Simulation summary

1. RaCrF6 in R-3m, on the lattice of RaMoF6: LAK DOS near E_F (about ±0.2 eV) 0.634 states/eV per atom, spin polarization ratio near the Fermi energy 100 %, maximum site-projected spin moment 2.072 Bohr magnetons
2. IrNiCuAl in Pmmm: DFT-LDA V/N 11.9 Å3/atom
3. Zn3PrBi2 in P-3m1, +2.4% biaxial strain in the (0001) plane: SOGGA DOS near E_F (about ±0.2 eV) 1.569 states/eV per atom, spin polarization ratio near the Fermi energy 79.46 %, maximum site-projected spin moment 2.115 Bohr magnetons
4. Ir5Ni3 in I-4m2: DFT (PBEsol) density 18.40 g/cc, average nearest-neighbor distance 2.589 angstrom, cell parameter a 3.701 angstrom, cell parameter along the c axis 14.99 angstrom, average distance from the Ir site to its 12 nearest neighbors 2.630 angstrom
5. Sn2TaTe6 in C2/m: r2SCAN+rVV10 average distance from the Sn site to its 6 nearest neighbors 2.979 angstrom
6. Mg2Fe3Ga in R-3m: HSE06 hybrid DFT net magnetic moment μ 1.33 μB/atom
7. Sc3As2Se in C2/m, Immm order: v2-sregTM DOS near E_F (about ±0.4 eV) 0.341 states/eV per atom
8. CoW in Pm-3m, on the lattice of CoFe: HSE06 hybrid DFT DOS near E_F (about ±0.2 eV) 0.460 states/eV per atom, spin polarization ratio near the Fermi energy 17.83 %, maximum site-projected spin moment 1.768 Bohr magnetons
9. TaWCo9Cu in R3m: HSE06 hybrid DFT DOS near E_F (about ±0.4 eV) 0.260 states/eV per atom, spin polarization ratio near the Fermi energy 16.82 %, maximum site-projected spin moment 1.969 Bohr magnetons
10. CeNi3B2 in P6/mmm: r2SCAN meta-GGA formation energy from the elements -0.36 eV/atom
11. BaAl2V2O8 in P-3: SevenNet-l3i5 (machine-learned potential) Hill shear modulus 22.39 GPa, Young's modulus E in the Hill approximation 60.80 GPa, elastic constant C11 109.7 GPa, elastic constant C12 62.84 GPa, elastic constant C13 50.57 GPa, elastic constant C33 97.23 GPa
12. ScCsSe2O8 in P-3m1: HSE06 hybrid DFT calculated min. direct gap 5.989 eV